Simulation summary

According to HSE06, the (101) surface of MoRh5Ga4 in P4/mmm (11.3 Å film) (remark: doubtful: it includes the strain energy of another functional's geometry) has a surface energy of 2.2 J/m^2.
At the PBEsol level, Eu2Zn3In in #8 shows a calculated density of 7.637 g/cm³, a mean nearest-neighbor separation of 2.803 Å, a unit-cell parameter a of 10.63 Å, a unit cell dimension b of 4.623 Å, a c of 7.482 Å and a lattice parameter β (conventional cell) of 133.4 °.
At the rev-vdW-DF2 level, a (100)-oriented surface of BaAu2P4 in #70 (8.2 Å thin film) (remark: doubtful: it includes the strain energy of another functional's geometry) shows a surface energy of 1.1 J/m^2.
According to HSE06, a (010)-oriented surface of double perovskite Ca2NiWO6 (8.3 Å thin film) has a max. atomic spin moment ms of 1.757 μ_B.